{"formula": "the reaction CHCHC* → CHC* + CH* on Al/Cu-terminated θ-CuAl2(101)", "xc": "harmonic transition-state theory on optB88-vdW//rev-vdW-DF2", "remark": "the same calculation in rev-vdW-DF2 missed its lab check on barriers", "log10 of the forward rate constant in s⁻¹ (200 °C)": -2.4, "log10 of the forward rate constant in s⁻¹ (300 °C)": 0.3, "log10 of the forward rate constant in s⁻¹ (400 °C)": 2.2, "log10 of the backward rate constant in s⁻¹ (300 °C, per site at unit coverages)": 7.8}
{"formula": "the reaction Ni(PF3)3* → Ni(PF3)2* + PF3* on Ni/Si-terminated NiSi(010) (axes b < a < c)", "xc": "harmonic transition-state theory on rev-vdW-DF2", "remark": "this method missed its lab check on barriers; the surface itself rearranges", "log10 of the forward rate constant in s⁻¹ (200 °C)": 10.4, "log10 of the forward rate constant in s⁻¹ (300 °C)": 10.7, "log10 of the forward rate constant in s⁻¹ (400 °C)": 10.9}